Calculated properties

Task: estimate the PBEsol result for Cs<sub>3</sub>At<sub>2</sub>IBr<sub>3</sub>Cl<sub>3</sub> (Cm).
Answer: Debye temperature from elastic constants 102.7 K